[OFR2] Mg3LiCu2 (space group P4/mmm): volume = 16 Å³/atom
[PBEsol] La6ZnCuAl6Si4 (space group P-62m): computed band gap = 0.0 eV
[r2SCAN+SOC] Mo2NbW5 (space group Cmmm): formation energy = 0.0 eV/atom
[vdW-DF-C09] TaPt2Pd (space group Pmmn), -0.8% biaxial strain in the (001) plane: density of states within about 0.2 eV of the Fermi level = 0.418 states/eV per atom
[LDA] AsFSe (space group P21): formation energy = -0.9 eV/atom
[HISS] Pb4H6Cl10Si4 (space group P-1): computed band gap = 3.3 eV
[PBEsol] Pb3GeSe4 (space group I4/mmm): formation energy = -0.4 eV/atom
[HSE06] PtSeTl (space group C2/m): density of states within about 0.2 eV of the Fermi level = 0.089 states/eV per atom